Calculated properties

## Ti<sub>3</sub>HfCN<sub>3</sub> in P4/mmm, neutral Ti-on-Hf antisite defect (TiHf), 32-site supercell
DFT-PBEsol results
near-Fermi-level density of states (DOS, window half-width ≈ 0.4 eV): 0.386 states/eV per atom

## Na<sub>2</sub>Ti<sub>2</sub>Sb<sub>2</sub>O in I4/mmm, neutral Na-on-Ti antisite defect (NaTi), 35-site supercell
rSCAN results
near-Fermi-level density of states (DOS, window half-width ≈ 0.4 eV): 0.359 states/eV per atom

## Hf2Ti3N5 in I4/mmm, S substituting for N (next to 1 Hf and 5 Ti), 1 in 25
DFT-PBEsol results
near-Fermi-level density of states (DOS, window half-width ≈ 0.4 eV): 0.386 states/eV per atom

## monoclinic Bi<sub>2</sub>Pd, Sn dopant on a Bi site (SnBi) (3-fold site), 12.5% Sn substitution
r2SCAN+SOC results
near-Fermi-level density of states (DOS, window half-width ≈ 0.4 eV): 0.428 states/eV per atom